Computed values

At the r²SCAN+rVV10 level, a Br atom (in Br2HHfO; bonded to Hf) of the adsorbed product of the step O-HfBr3* + H2O → O-HfBr2(OH)* + HBr (earlier: HfBr4 binds at O-H and loses Br as HBr) on hydroxylated m-HfO2(-111) slab with 2.3 singly coordinated and 2.3 bridge-bonded OH groups per nm² of surface (adsorbed at an areal density of 0.76/nm²) (remark: the product may have lower forms) shows a bromine–hafnium bond length of 2.52 Å and a height along the surface normal, measured from the adsorbate-free slab's topmost heavy atom of 2.7 Å.